{"compound": "wurtzite GaN", "space_group": "P63mc, no. 186", "system": "vacant N site (Vac_N), net spin moment: 1 μB for charge +2, 0 μB for charge +1", "method": "DD-r²SCAN + one-dimensional multiphonon theory with HSE06 coupling", "remark": "one charge is never the lowest (negative U); other routes probably dominate; such values missed their lab check badly, and real capture can be far faster", "direct MPE electron capture cross section at 300 K (initial charge +2) [cm²]": 3.4e-24}
{"compound": "gas-phase reaction NHCl2 → NHCl + Cl", "method": "r²SCAN-D4//PBE0-D3(BJ)", "remark": "not checked against measurements", "enthalpy of bond dissociation at 298 K [kJ mol⁻¹]": 186.6}
{"compound": "bare Ru(0001)", "system": "inhibitor layer of 1,2-ethanedithiol (bound by ethanedithiol → C2H5S2* + ½ H2), 1.57 nm² cell", "method": "RPBE//r²SCAN+rVV10", "remark": "r2SCAN+rVV10 missed its lab check on layers' densities and losses", "saturation uptake per unit area, until sites run out or further molecules gain over 2.0 eV less than the first [molecules per nm²]": 3.8}
{"compound": "R-type WSi2N4 bilayer with AbBcBbA BcCaCcB stacking", "system": "stacking sequence read from the bottom up, capital letters denote anions", "method": "optB86b-vdW", "remark": "not checked against measurements; sensitive to the choice of valence shells", "interlayer spacing d (between the facing atomic planes) [Å]": 2.991}
{"compound": "beta-Ga2O3", "system": "Ga-site Cu (Cu_Ga), S = 3/2 center of charge +1 and roughly Cs symmetry, on the Ga site coordinated by 6 O at 2.00 Å on average", "method": "PBEsol on HSE06 geometries", "remark": "not a gapped ground state in this method", "total copper spin population [electrons]": 0.94, "total gallium spin population [electrons]": 0.01, "total oxygen spin population [electrons]": 2.05}
{"compound": "gas-phase reaction RuF2 → RuF + F", "method": "PBE0-D3(BJ)", "remark": "spin-orbit coupling is treated only roughly", "R(Ru-F_LG) in the reactant, LG = leaving group [Å]": 1.870, "total Wiberg-Mayer bond order to the leaving ligand": 0.67, "relaxed bond force constant k_relaxed for the bond that dissociates [N/m]": 394, "Bader charge of the leaving ligand in the reactant [e]": -0.66, "D_e to unrelaxed fragments [kJ mol⁻¹]": 521}
{"compound": "clean Si(001)-2×1", "system": "band of the rock of SiH3 bonded to Sn (2 modes per cell) at the reacting site after the step SiH4(g) → SiH3* + H* (at the two atoms of one dimer (bare Si and bare Sn)), 2.4 nm² cell", "method": "rev-vdW-DF2", "remark": "the product may have lower forms", "intensity-weighted average harmonic wavenumber [1/cm]": 457}
{"compound": "Rh", "space_group": "Fm-3m, no. 225", "system": "He bound to a monovacancy", "method": "RPBE on rescaled r²SCAN geometries", "remark": "not checked against measurements", "log10 of the vacancy-to-host-atom ratio at which half of the helium is trapped at 100 °C": -46.4, "log10 of the vacancy-to-host-atom ratio at which half of the helium is trapped at 400 °C": -25.4, "log10 of the vacancy-to-host-atom ratio at which half of the helium is trapped at 800 °C": -15.6}
{"compound": "amorphous ternary oxide containing indium and zinc in a mole ratio of 2 to 1", "system": "Zn atom (neighbours O at 2.05, 2.11, 2.13, 2.13 and 2.15 Å; nearest metal In at 2.92 Å; 2.95 Å from the defect) at interstitial H (charge +1; as a hydroxyl; nearest metals Zn at 2.7 Å, In at 2.7 Å, In at 2.9 Å, Zn at 3.0 Å and In at 3.2 Å)", "method": "LAK ΔSCF on r²SCAN geometries", "remark": "not checked against measurements; a learned potential made the glass; without the cell's charged background, about 0.2 eV higher per unit of positive charge", "Zn 2p core-level shift (CLS) from the mean Zn binding energy in the pristine film [eV]": 0.26}
{"compound": "amorphous 2:1:3 indium-gallium-zinc oxide", "system": "O atom (bonded to 2 Ga and 1 Zn; 3.90 Å from the defect) at an O vacancy (charge +2; the missing O was bonded to 1 In, 1 Ga and 2 Zn; nearest metals Zn at 2.1 Å, Zn at 2.2 Å, In at 2.4 Å, Ga at 2.5 Å and In at 3.0 Å)", "method": "r2SCAN", "remark": "such values missed their lab check; a learned potential made the glass", "¹⁷O quadrupolar coupling constant C_Q [MHz]": 4.31, "η_Q": 0.54}
{"compound": "gas-phase dissociative ionization e⁻ + SnH2(OMe2) → SnH2⁺ (as loosely held pieces) + Me2O + 2 e⁻", "method": "PBE0-D3(BJ)//ωB97X-D3(BJ)", "remark": "not checked against measurements", "thermochemical threshold at 0 K [eV]": 8.37}
{"compound": "the gas-phase protolysis MoF6 + N2H4 → Mo(NH2NH)F5 + HF", "method": "transition-state theory with Eckart tunneling on PW6B95-D3(BJ)//ωB97X-D3(BJ)", "remark": "the same calculation in ωB97M-V missed its lab check on rates", "log10 k_HPL at 100 °C (k in cm³/molecule/s)": -17.6, "log10 k_HPL at 200 °C (k in cm³/molecule/s)": -16.8, "log10 k_HPL at 300 °C (k in cm³/molecule/s)": -16.3, "log10 k_HPL at 400 °C (k in cm³/molecule/s)": -15.9}
{"compound": "WO3", "space_group": "P21/c, no. 14", "system": "O-site As (As_O), site 4e (2 × W, mean bond length 1.91 Å)", "method": "r2SCAN", "nearest-neighbor As-O distance (charge state +5) [Å]": 1.84, "magnitude of the As displacement from its lattice site for defect charge +5 [Å]": 2.56}
{"compound": "aqueous cleavage of the Si-Si bond of SiH-Si at a corner of a ten-atom cage cut from silicon and capped with H, as on a (111) face (a cluster model of silicon) by HF", "system": "microsolvated by 3 extra waters, 1 mol/L etchant, associative route", "method": "PBE0-D3(BJ)/SMD//B3LYP-D4", "remark": "this method missed its lab check; the change with temperature is unreliable", "log10 of the Eyring rate constant per bond (s⁻¹) at 80 °C and 1 M etchant": -8.2}
{"compound": "surface formed by adsorbing H atoms on bare bixbyite In2O3(111) at an areal density of 10.1 nm⁻²", "system": "reaction H(g) → H(surface), surface unit cell of 1.78 nm²", "method": "RPBE//r²SCAN+rVV10", "remark": "not checked against measurements; a rebuilt layer, which a real surface needn't reach; electrons probably enter the slab's conduction band, so it's sensitive to the cell and method", "cumulative average reaction energy up to this coverage, starting from zero [eV]": -2.56}
{"compound": "hydroxylated α-cristobalite SiO2(101) (4.9 OH/nm², single silanols)", "system": "etch step (*O)2Si(OH)2 + H2O(g) → (*O)Si(OH)3 + *OH (H2O breaking the Si-O back bond; once the site has reacted with 1 H2O), 1.63 nm² supercell", "method": "HSE06-D3(BJ)//r²SCAN+rVV10", "theoretical initial thin-slab band gap including surface states [eV]": 7.73, "highest occupied level of the slab relative to the vacuum level before reaction [eV]": -9.36, "lowest unoccupied level of the slab relative to the vacuum level before reaction [eV]": -1.63, "theoretical thin-slab band gap including surface states at the transition state [eV]": 7.47, "theoretical post-reaction thin-slab bandgap (products adsorbed, surface states included) [eV]": 7.53}
{"compound": "ferroelectric orthorhombic (Pca2_1) ZrO2 with 6.25% uncompensated oxygen vacancies (per O site)", "system": "no external stress, supercell composition Zr32O60", "method": "r²SCAN+rVV10", "density (ρ) [g/cc]": 5.989, "effective polar-mode frequency [1/cm]": 317}
{"compound": "NiSi", "space_group": "Pnma", "system": "N migration by the interstitial mechanism", "method": "r²SCAN+rVV10 on rescaled r²SCAN geometries", "remark": "not checked against measurements; one hop wasn't confirmed by a DFT saddle, so a barrier may be higher; reaching this path from the most stable site may cost more", "diffusion barrier along [100] without ZPE correction [eV]": 0.91, "activation energy for migration parallel to [100] including r2SCAN zero-point energy [eV]": 0.89}
{"compound": "hydroxylated α-Al2O3(0001), with 15.3 bridging OH per nm²", "system": "C atom (in C6H17HfN2O; bonded to 3 H and N; one of 2 alike) of the adsorbed product of the step O-Hf(NEtMe)3* + H2O → O-Hf(NEtMe)2(OH)* + HNEtMe (earlier: Hf(NEtMe)4 binds at O-H and loses NEtMe as HNEtMe), coverage 0.73 per nm²", "method": "HSE06 ΔSCF on r²SCAN+rVV10 geometries", "remark": "its lab check passed, but had no case like this; the product may have lower forms", "C 1s BE (vs. E_vac of the adsorbate-free surface, one-point calibration to experiment) [eV]": 289.49}
{"compound": "gaseous Mo(CH3O)(OH)F2", "method": "ωB97M-V//ωB97X-D3(BJ)", "ground-state multiplicity": 3}
{"compound": "gas-phase dissociative ionization e⁻ + MgH(tBu) → MgH⁺ + tBu + 2 e⁻", "method": "B2GP-PLYP-D3(BJ)//ωB97X-D3(BJ)", "remark": "not checked against measurements", "thermochemical threshold at 0 K [eV]": 8.98}
{"compound": "zincblende AlSb", "system": "Al-site Cr (Cr_Al)", "method": "r²SCAN+rVV10 with HSE06 band edges", "remark": "this method missed its lab check on levels", "ZPL (e⁻ capture at q = 0) [eV]": 0.94, "Franck-Condon shift d_FC for capture of an electron by a center of charge 0 [eV]": 0.14, "mean phonon energy of the q → q − 1 electron-capture transition with q = 0 [meV]": 29, "Huang–Rhys factor (lower bound) for electron capture in the 0 charge state": 4.8, "classical barrier for nonradiative electron capture in the 0 charge state [eV]": 1.15, "PL FWHM (300 K, electron capture, initial charge 0) [eV]": 0.21}
{"compound": "*OCHNCHC(O)O → *OCHNCHCO + *O over Cu(111)", "method": "optB88-vdW//rev-vdW-DF2", "remark": "the same calculation in rev-vdW-DF2 missed its lab check", "intrinsic activation energy of the surface step, from the adsorbed reactant [eV]": 0.88}
{"compound": "Al3Zr", "space_group": "I4/mmm, no. 139", "system": "Al-site Ru (Ru_Al), Wyckoff position 4e (Al), D0_23 phase", "method": "r2SCAN", "remark": "not checked against measurements", "relative formation energy of Ru (most stable site = 0) under extreme Al-rich conditions, at which a native defect forms at no energy cost [eV]": 2.08, "relative formation energy of Ru (most stable site = 0) under extreme Zr-rich conditions, at which a native defect forms at no energy cost [eV]": 0.36, "formation energy relative to the most stable Ru site, at the midpoint of the chemical potential range [eV]": 0.36}
{"compound": "gaseous GaC10H24N3, the monomer of Ga2(C6H14N3)2(Et)4", "system": "from the crystal with space group P-1, 1 formula unit per primitive cell", "method": "rev-vdW-DF2", "dipole moment magnitude [D]": 0.67}
{"compound": "Ta", "space_group": "Im-3m, no. 229", "method": "RPBE on rescaled r²SCAN geometries", "remark": "not checked against measurements", "bulk ballistic G/A along [1-21] (T = 300 K) [×10¹⁵ S/m²]": 1.70}
{"compound": "In–As oxidation by H2O2(aq) in InAs modeled as the InCl2(H2O)-AsH2 cluster", "system": "3 extra explicit H2O, [etchant] = 1 M, multistep oxidation pathway", "method": "ωB97M-V/SMD//B3LYP-D4", "remark": "this method missed its lab check; no saddle was found, so a constrained structure stands in for it; includes the metal's uptake of water; the metal may hold too few waters", "second-step (In–As bond scission) transition-state electronic energy relative to the reactants at infinite separation [kJ mol⁻¹]": -299.9}
{"compound": "gaseous cyclo[CH(SiH3)CHCHCHCH]", "system": "p = 10 Pa, p(N2) = 100 Pa", "method": "unimolecular rate theory on CCSD(T)//PBE0-D3(BJ)", "remark": "the same calculation in ωB97M-V missed its lab check on main-group rates; faster routes may be missing", "log10 of the upper limit to the total single-step unimolecular decomposition rate in s⁻¹ at 100 °C": -22.6, "log10 of the upper limit to the total single-step unimolecular decomposition rate in s⁻¹ at 200 °C": -13.8, "log10 of the upper limit to the total single-step unimolecular decomposition rate in s⁻¹ at 300 °C": -8.1, "log10 of the upper limit to the total single-step unimolecular decomposition rate in s⁻¹ at 400 °C": -4.2, "T(k_tot,upper = 0.01 s⁻¹) for one-step unimolecular decomposition [°C]": 470}
{"compound": "wurtzite Zn0.67Mg0.33O with Y on 8.33% of the cation sites and compensating vacancies on 4.17% of the cation sites", "system": "stress-free, one quasi-random Zn26Mg16Y4O48 cell", "method": "PBEsol", "remark": "not checked against measurements", "kt2 (electromechanical coupling) [%]": 12.9}
{"compound": "oxygen at the Σ11 (113)[1-10] symmetric tilt boundary of body-centered cubic Mo", "system": "Γ = 1/0.99 atoms/nm²", "method": "r2SCAN", "remark": "only its sign was checked against measurements", "Rice-Wang change in cleavage work per impurity atom (negative when embrittling), impurity at its minimum-energy site on either cleaved surface [eV]": -1.66, "change in the Griffith work of interfacial separation due to the solute (most stable site on either fracture surface) [J/m^2]": -0.27}
{"compound": "hydroxylated monoclinic HfO2(-111), with 2.3 terminal OH and 2.3 bridging OH per nm²", "system": "Cl atom (bonded to Zr) of intact adsorbed ZrCl4, coverage 0.76 per nm²", "method": "HSE06 ΔSCF on r²SCAN+rVV10 geometries", "remark": "not checked against measurements; at best metastable, as a reacted form is lower; a bond of the surface opens", "Cl 2p3/2 binding energy shift relative to Cl bonded to Zr in gas-phase ZrCl4 [eV]": -2.65}
{"compound": "bare NiAl(110)", "system": "surface Al atom (bonded to 6 Ni and 4 Al, and to Se of the adsorbate; level with the adsorbate-free surface's top heavy atom; one of 2 alike) beside reacted H2Se (split into Se (on Al and Ni) and 2 × H (on Ni)), coverage 1.08 per nm²", "method": "RPBE ΔSCF on r²SCAN+rVV10 geometries", "remark": "its lab check passed, but had no case like this; its calibration, in a metal, may not carry over; other products may be lower", "Al 2p3/2 binding energy (referenced to the Fermi level, calibrated to one measured line) [eV]": 72.80}